DFT results

*CHOH → *COH + *H on NiSi2(111) (Si-terminated) by RPBE//rev-vdW-DF2 -> activation energy from the adsorbed reactant 1.49 eV
dissociation of adsorbed N2O into adsorbed N2 and O on CO-precovered Ru(0001) (7.9 CO per nm²), 1.02 nm² cell by r2SCAN+rVV10//rev-vdW-DF2 (remark: the same calculation in rev-vdW-DF2 missed its lab check on clean surfaces' barriers) -> activation energy from the adsorbed reactant 0.38 eV, reverse Ea relative to isolated adsorbed products 3.12 eV, transition-state energy relative to the gas-phase reactant -0.70 eV, change in transition-state energy from the clean surface, with both energies relative to the gas 0.74 eV
SiCl2CH3* → SiClCH3* + Cl* on Co(0001) by rev-vdW-DF2 (remark: this method missed its lab check) -> activation energy from the adsorbed reactant 0.04 eV
reaction MoHCp(CO)* → MoH(Cp)* + CO* on Mo(110) by r2SCAN+rVV10//rev-vdW-DF2 (remark: the same calculation in rev-vdW-DF2 missed its lab check; only an estimate, as no saddle converged; further bonds break past the saddle) -> activation energy from the adsorbed reactant 0.96 eV
*TaF3 → *TaF2 + *F on Al3Ta(110) (Al-terminated) by r2SCAN+rVV10//rev-vdW-DF2 (remark: the same calculation in rev-vdW-DF2 missed its lab check) -> activation energy from the adsorbed reactant 0.46 eV, transition-state energy relative to the gas-phase reactant -3.19 eV
TaNF(a) → TaF(a) + N(a) step on an ε-TaN(10-11) slab terminated by N by optB88-vdW//rev-vdW-DF2 (remark: the same calculation in rev-vdW-DF2 missed its lab check; the saddle has no imaginary mode on a rigid slab) -> activation energy from the adsorbed reactant 1.31 eV
AlH2(N(CH3)3)* → AlH(N(CH3)3)* + H* on Ir(111) by rev-vdW-DF2 (remark: this method missed its lab check) -> activation energy from the adsorbed reactant 0.13 eV
the reaction Rh(hfac)(CO)* → Rh(CO)* + hfac* on Rh(111), hfac: hexafluoroacetylacetonate by RPBE//rev-vdW-DF2 -> activation energy from the adsorbed reactant 0.81 eV
the reaction Mo((CH3)3CN)2(N(CH3)2)2(NH3)* → Mo((CH3)3CN)2(HN(CH3)2)(N(CH3)2)(NH2)* on Mo/N-terminated β-Mo2N(001) by optB88-vdW//rev-vdW-DF2 (remark: the same calculation in rev-vdW-DF2 missed its lab check; the program warned about an electronic state; only an estimate, as no saddle converged; further bonds break past the saddle) -> activation energy from the adsorbed reactant 1.17 eV
reaction CNH2* → NH2* + C* on Si-terminated hexagonal MoSi2(10-11) by RPBE//rev-vdW-DF2 -> activation energy from the adsorbed reactant 1.45 eV
CCNC* → C2* + CN* on Al/Co-terminated CoAl(110) by r2SCAN+rVV10//rev-vdW-DF2 (remark: the same calculation in rev-vdW-DF2 missed its lab check; the slab's lower magnetic state isn't used) -> activation energy from the adsorbed reactant 0.83 eV